According to PET-OMat-S (machine-learned potential), Ni4Si3Ge (Pm) has a formation energy of -0.42 eV/atom. According to MS2, MnP-type PdGe (remark: doubtful: it includes the strain energy of another functional's geometry) has a formation energy of -0.54 eV/atom. According to GGA-PBE, HfSnO4 (P2/c) has a formation energy of -2.52 eV/atom. According to GGA-PBEsol, TaMoIr2Si2 (Pmc2_1) has a formation energy of -0.71 eV/atom. At the PET-OMat-S (machine-learned potential) level, ordered Ta0.5Nb0.5As (Cm) shows a formation energy of -0.59 eV/atom. According to MACE-MPA-0+D3(BJ) (machine-learned potential), IrCoSi2 (P2_1) has a formation energy of -0.72 eV/atom. At the GGA-PBEsol level, HfTh3Pd12 (P-3m1) shows a formation energy of -0.92 eV/atom. At the DFT-LDA level, YCl (R-3m) (remark: doubtful: it includes the strain energy of another functional's geometry) shows a formation energy of -1.63 eV/atom. At the r²SCAN+D3(BJ) level, Si4SSe7 (C2) (remark: doubtful: it includes the strain energy of another functional's geometry) shows a formation energy of -0.53 eV/atom. At the PBE+D3(BJ) level, HfTaS2Te2 (P2/m) shows a formation energy of -0.95 eV/atom. According to MACE-MPA-0 (machine-learned potential), Mn3Pd3SiGe2 (P-62m) has a formation energy of -0.37 eV/atom. According to MACE-MPA-0 (machine-learned potential), ordered ZnSe0.5Te0.5 (Pmn2_1) has a formation energy of -0.59 eV/atom. At the SevenNet-l3i5 (machine-learned potential) level, Ag3Pb (Fm-3m) shows a formation energy of 0.08 eV/atom. According to GGA-PBEsol, Ta2W2CN3 (P3m1) has a formation energy of -0.74 eV/atom. According to GGA-PBEsol, BaSr3Mg2P3Cl3 (Cm) has a formation energy of -1.35 eV/atom. At the PBEsol+D3 level, beta-SiC (remark: doubtful: it includes the strain energy of another functional's geometry) shows a formation energy of -0.26 eV/atom. As measured, SiC (F-43m) has a formation enthalpy of -65.3 kJ/mol (cubic, beta, 298.15 K). According to GGA-PBE, Ni3Au2 (R-3m) (remark: doubtful: it includes the strain energy of another functional's geometry) has a formation energy of 0.25 eV/atom. According to MACE-MPA-0+D3(BJ) (machine-learned potential), Cu2O (Pn-3m) has a formation energy of -0.40 eV/atom. In the lab, Cu2O (Pn-3m) shows a formation enthalpy of -170.8 kJ/mol, or -0.5901 eV/atom (298 K). According to SevenNet-l3i5 (machine-learned potential), BiSbAs2O8 (Pm) has a formation energy of -1.27 eV/atom. According to MACE-MPA-0 (machine-learned potential), AlTaO4 (Cmc21) has a formation energy of -2.88 eV/atom. According to DFT-LDA, Sn2SiGeO8 (Immm) has a formation energy of -2.11 eV/atom. At the GGA-PBEsol level, Ag2TaNbO6 (R-3) shows a formation energy of -1.99 eV/atom. At the r2SCAN meta-GGA level, CsAgF3 (I4/mcm) shows a formation energy of -2.08 eV/atom. At the GGA-PBEsol level, PdPtSn8 (C222) shows a formation energy of -0.31 eV/atom. According to GGA-PBE, VNiSi (F-43m) has a formation energy of -0.33 eV/atom. According to PBEsol+D3(BJ), Cd2HgSeTe2 (Imm2) (remark: doubtful: it includes the strain energy of another functional's geometry) has a formation energy of -0.20 eV/atom. According to DFT-LDA, In6AsSb5 (P3m1) (remark: doubtful: it includes the strain energy of another functional's geometry) has a formation energy of -0.08 eV/atom. At the r2SCAN meta-GGA level, ordered Ga0.25Al0.75As (Cc) (remark: doubtful: it includes the strain energy of another functional's geometry) shows a formation energy of -0.59 eV/atom. At the MACE-MPA-0 (machine-learned potential) level, Pb6Sn4Se3STe6 (C2) shows a formation energy of -0.42 eV/atom. According to PBE+D3(BJ), GaS (P6_3mc) has a formation energy of -0.74 eV/atom. Measurements on GaS (P63/mmc) find a formation enthalpy of -209.2 kJ/mol (298.15 K). According to PET-OMAD-S (machine-learned potential), AlGa3PSb3 (Pm) has a formation energy of -0.15 eV/atom. At the PBE+D3 level, GaAl2Sb3 (P3m1) (remark: doubtful: it includes the strain energy of another functional's geometry) shows a formation energy of -0.15 eV/atom.